Computed values

Formula  Space group  System  Theory  Result
CoY  P63/mmc  -  r2SCAN  calculated VBM–CBM gap 0.00 eV
Ta3Te2  C2/m  (001) facet  r2SCAN+rVV10  work function 4.65 eV
Au2BeO4  I41/a  -  r2SCAN+rVV10  E_form -0.90 eV per atom
TaAlCaSrO6  I-4  (100) facet  r2SCAN  surface energy 1.54 J m-2
Os5Ga2Si6  I4122  -  r2SCAN+rVV10  atomic volume 13.9 Å³/atom
delafossite copper scandium oxide  R-3m  -  r2SCAN  shear modulus 49 GPa; Young's modulus E 133 GPa
B25C6N25  Cm  start: r²SCAN  G0W0 from r2SCAN  smallest direct energy gap from single-shot GW with r²SCAN orbitals and eigenvalues 3.42 eV; difference between the direct and fundamental band gaps (G0W0 from r2SCAN) 0.00 eV
ZnCdCu4Ge2O8  P2/c  (010) facet  r2SCAN  surface energy 0.73 J m-2
AgPt6Hf  P4/mmm  -  r2SCAN  energy relative to the most stable decomposition products 16 meV/atom
Li2FeAlO4  C2221  neutral O vacancy, O-rich  r2SCAN+U  ΔE_f 5.50 eV
La2InO2  I4/mmm  -  r2SCAN  Wulff-averaged surface energy 0.70 J m-2; flatness of the equilibrium crystal habit 1.22; elongation of the equilibrium crystal shape 1; E_f of a 5 nm nanoparticle -2.520 eV per atom
HfGe  Cmcm  -  r2SCAN  shear modulus 66 GPa; Young's modulus E 171 GPa